DFT results

We ran DFT-PBEsol on Sc8TeS3 in I4mm and found that its density of states within about 0.4 eV of the Fermi level is 0.885 states/eV per atom.
As measured, MoO3 (Pnma) has a band gap of 2.9 eV (crystalline). When molybdenum trioxide (MoO₃) in Pnna is calculated with TM, the theoretical widest gap near the Fermi level is 1.979 eV and the theoretical gap between filled and empty levels is 1.979 eV.
When K2AgAuC4 in Pmmm is calculated with DFT-r2SCAN (remark: doubtful), the hole mass (harmonic mean over directions) is 0.672 m_e.
When the Y-Co-Ir-Rh compound Y₂CoIr₂Rh in C2/m is calculated with SOGGA11, the volume is 17.4 Å³/atom.
When tin platinum germanide (SnPtGe) in F4̄3m is calculated with WC, the density of states within about 0.2 eV of the Fermi level is 0.410 states/eV per atom and the mean Fermi velocity is 7.859 10⁵ m/s.
We ran DFT-r2SCAN on Hf at the Sr position in strontium metatantalate (SrTa₂O₆) in Pnma (1 in 4) and found that its lattice constant a is 11.17 Å, its lattice constant b is 7.591 Å, its lattice constant c is 5.364 Å, its mean distance from the doped site to its 8 nearest neighbours is 2.281 Å and its change in volume per atom is -4.117 %.
We ran DFT-HSE06 on Ba₂RaAl₃Si₃H₃ in R3 and found that its theoretical band gap is 1.27 eV.
When a (112̄0)-oriented ordered Hg₀.₂Zn₀.₈Se₀.₂Te₀.₈ surface in R3m (8.6 Å film) is calculated with DFT-HSE06, the theoretical band gap is 2.19 eV.
When a neutral vacant O site in LaOH in F4̄3m (24-atom cell, from the pure elements) is calculated with DFT-r2SCAN, the defect formation energy is 6.71 eV.
When a thin (112̄0)-oriented layer of lanthanum aluminum germanide (LaAl₂Ge₂) (about 8 Å thick, with Sr for the outermost La) is calculated with DFT-HSE06, the theoretical band gap is 0.00 eV.
When the (001) surface of Ba2AgO4 in I4/mmm (19.3 Å film) is calculated with DFT (LDA), the density of states within about 0.2 eV of the Fermi level is 0.555 states/eV per atom.
We ran HSEsol on a 2D form of AsSeCl (remark: doubtful) and found that its ionization energy is 6.17 eV.
When the (100) facet of Y-Rh-Sn compound YRh₂Sn in I4/mmm (4.5 Å film) is calculated with TM (remark: doubtful: it includes the strain energy of another functional's geometry), the surface energy is 1.38 J/m2.
When the Nb-Pd-Al compound NbPd₉Al₂ in P4/mmm is calculated with DFT-PBEsol, the density of states within about 0.4 eV of the Fermi level is 0.493 states/eV per atom.
When the Ir-Co-Ga compound IrCo₂Ga in F4̄3m is calculated with DFT-r2SCAN, the net moment is 0.95 μB/atom.
We ran SOGGA on a (010)-oriented η-AuSn₄ surface in Ccce (17.6 Å film) (remark: doubtful: it includes the strain energy of another functional's geometry) and found that its surface energy is 0.51 J/m2.